Calculated properties

Q: What does PBEsol+D3 give for the (100) surface of In3P2As [C2] (18.9 Å film) (remark: doubtful: it includes the strain energy of another functional's geometry)?
A: The surface energy is 0.85 J/m².